First-principles data

formula  symmetry  functional  remark  energy of formation [eV/atom]  expt.
CsIn2ClBr2  I4/mmm  DFT (PBEsol)  -  -1.11  -
CaAgPtGe$_{2}$  I-4m2  optB86b-vdW  -  -0.51  -
CsNa$_{2}$LaI$_{6}$  R3  PET-OMAD-S (machine-learned potential)  -  -1.47  -
MgZn2Ge3  Cmmm  HSE06 hybrid DFT  -  0.16  -
Zn5SSe3Te  R3m  DFT-LDA  doubtful: it includes the strain energy of another functional's geometry  -0.61  -
Cs$_{2}$KRbO$_{4}$Cl$_{2}$  Cm  r2SCAN meta-GGA  -  -1.34  -
titanium(IV) selenide  P2$_{1}$/c  rVV10  doubtful: it includes the strain energy of another functional's geometry  -0.90  -
barium zirconium oxide  R-3c  HSE06 hybrid DFT  -  -3.48  BaZrO3 (Pm-3m): formation enthalpy -1779.5 kJ/mol (298 K)
ZnCdHgSe$_{2}$Te  Cm  r²SCAN+rVV10  -  -0.50  -
Y$_{2}$Na$_{2}$S$_{2}$TeSe  Amm2  r²SCAN-L  -  -1.80  -
aluminium antimonate  Cmcm  DFT-LDA  doubtful: it includes the strain energy of another functional's geometry  -2.23  -
RbCsI$_{2}$O$_{6}$  Pm  DFT-LDA  -  -0.99  -
RbKBr2  Fm-3m  DFT (PBEsol)  -  -1.81  -
In$_{2}$Ga$_{2}$As$_{3}$Sb  Cmm2  HSE06 hybrid DFT  -  -0.33  -
Zr$_{3}$Se$_{4}$Te$_{2}$  P-3m1  rVV10  -  -1.15  -
Nb$_{2}$NiSi$_{2}$  P4/mbm  DFT-LDA  -  -0.60  -
CsKPtH$_{2}$  R3m  r2SCAN meta-GGA  -  -0.37  -
Sc$_{3}$ZnAl$_{3}$Si$_{2}$  P-62m  TPSS  doubtful: it includes the strain energy of another functional's geometry  -0.58  -
Hf3SnS8  P2  HSE06 hybrid DFT  doubtful: it includes the strain energy of another functional's geometry  -1.28  -
ordered Hf$_{0.5}$Ti$_{0.5}$N  I4$_{1}$/amd  SOGGA  -  -1.94  -
tricopper germanide  Pm-3m  SevenNet-0 (machine-learned potential)  -  -0.01  -
HfRePtSe$_{6}$  P3m1  r2SCAN meta-GGA  doubtful: it includes the strain energy of another functional's geometry  -0.67  -
ZrNbSi$_{2}$Sb$_{2}$  P4mm  rev-vdW-DF2  -  -0.53  -
AuAg$_{2}$In  I4/mmm  AM05  -  -0.12  -